Calculated properties

Calculations on the gas-phase dissociative ionization e⁻ + SiF2(OEt) → SiF(OEt)⁺ + F + 2 e⁻ with r²SCAN-D4//ωB97X-D3(BJ) (remark: not checked against measurements) yield a thermochemical reaction threshold ΔE(0 K) of 13.79 eV.

With PBEsol, we obtain for AlN3Ti4 MAX phase (structure optimized with r2SCAN) an average Fermi velocity of 3.02 ×10⁵ m/s.

Calculations on the transition state of the gas-phase reaction HfCp2Cl2 + Si(OH)(NH2)3 → Hf(OSi(NH2)3)Cp2Cl + HCl (singlet path; second reactant: a molecular model of a silanol on nitride; surface modeled: silicon nitride) with ωB97X-D3(BJ) yield an absolute value of the imaginary frequency of 79 cm⁻¹ and a total Hirshfeld charge of the reactant 1 fragment of -0.06 e.

With optB86b-vdW on r²SCAN geometries, we obtain for dissolved Ru in TiN in Fm-3m (rich limits set by the pure elements or spontaneous vacancies, ignoring other compounds) (remark: the same calculation in r2SCAN missed its lab check) a Q (V_Ti mechanism, equilibrium, Ti-rich, from the most stable site) of 5.86 eV, a Q (V_N mechanism, equilibrium, Ti-rich, from the most stable site) of 3.95 eV, a Q (V_Ti mechanism, equilibrium, N-rich, from the most stable site) of 3.35 eV and a Q (V_N mechanism, equilibrium, N-rich, from the most stable site) of 11.49 eV.